compound	case	functional	remark	bond dissociation energy at 0 K [eV]
gas-phase dissociation Fe(allyl)2 → Fe(allyl) + allyl	-	r2SCAN-D4//ωB97X-D3(BJ)	not checked against measurements; a ground state's spin is unsure	3.42
W(CO)2(NH3)(g) dissociating to W(CO)(NH3)(g) and CO(g)	-	PBE0-D3(BJ)//ωB97X-D3(BJ)	not checked against measurements	2.59
gas-phase dissociation B(NMe2) → B + NMe2	-	r2SCAN-D4//ωB97X-D3(BJ)	not checked against measurements	4.97
the gas-phase dissociation Fe(O2CH) → Fe + O2CH	-	PBE0-D3(BJ)//ωB97X-D3(BJ)	not checked against measurements; a ground state's spin is unsure	3.75
dissociation of gaseous Ag(C2H4) into Ag and C2H4	-	PBE0-D3(BJ)//ωB97X-D3(BJ)	not checked against measurements	0.10
gas-phase dissociation SiH2(thf) → SiH(thf) + H	thf: tetrahydrofuran	ωB97M-V//ωB97X-D3(BJ)	not checked against measurements	3.35
Ni(CO)3(OH2)(g) dissociating to Ni(CO)2(OH2)(g) and CO(g)	-	r2SCAN-D4//ωB97X-D3(BJ)	not checked against measurements	1.38
gas-phase dissociation SiMe2(vinyl) → SiMe2 + C2H3	-	B2GP-PLYP-D3(BJ)//ωB97X-D3(BJ)	not checked against measurements	3.16